We ran r2SCAN+rVV10 on the reaction [C6H6N]* + Ru(acac)2(CO)2 → acac* + [C6H6N]Ru(acac)(CO)2 (Ru(acac)2(CO)2 = bis(acetylacetonato)dicarbonylruthenium) at a full inhibitor layer of aniline (bound by aniline → C6H6N* + ½ H2; 5.4 per nm²) on Cu(111) (clean surface) (supercell area of 1.48 nm²) (remark: not checked against measurements; a surface atom is drawn up, over an unknown barrier; from a constrained structure, not a true saddle) and found that its ETS relative to the separated reactants is 2.80 eV and its activation energy Ea referenced to the adsorbed state is 3.33 eV.
When the reaction Ru(tmm)(CO)3 → C7H5O3Ru* + H* (by C-H scission, and then H2O leaves to the gas; Ru(tmm)(CO)3 = tricarbonyl(trimethylenemethane)ruthenium) at a full inhibitor layer of aniline (bound by aniline + OH* → C6H6N* + H2O; 3.6 per nm²) on (0001) surface of wurtzite CoO bearing 5.7 bridging OH groups per square nanometre, representing cobalt native oxide (supercell area of 1.40 nm²) is calculated with HSE06-D3(BJ)//r2SCAN+rVV10 (remark: not checked against measurements; from a constrained structure, not a true saddle), the ETS relative to the separated reactants is 1.42 eV, the activation energy Ea referenced to the adsorbed state is 2.10 eV and the TS energy on the inhibited surface relative to that on the uninhibited surface, each at its best site is 1.15 eV.
When the reaction F* + MoO2Cl2 → MoO2FCl2* (bound by one of its O in the place of that F) on a-HfO₂ with 6.7 F/nm² (supercell area of 1.19 nm²) is calculated with rev-vdW-DF2//r2SCAN+rVV10 (remark: r2SCAN+rVV10 missed its lab check on barriers; a lower path may exist; one patch of a glass that a learned potential made; the slab has a lower form), the ETS relative to the separated reactants is 0.00 eV.
We ran r2SCAN+rVV10 on the reaction [C5H8N]* + Ru(EtCp)2 → EtCp* + [C5H8N]Ru(EtCp)* (Ru(EtCp)2 = bis(ethylcyclopentadienyl)ruthenium) at a full inhibitor layer of pentanenitrile (bound by BuCN → C5H8N* + ½ H2; 2.8 per nm²), less one molecule per cell, on clean (100)-oriented TiN surface (supercell area of 1.78 nm²) (remark: not checked against measurements; from a constrained structure, not a true saddle; its electronic state is in doubt; the constraint may raise the top) and found that its ETS relative to the separated reactants is 1.66 eV and its activation energy Ea referenced to the adsorbed state is 3.07 eV.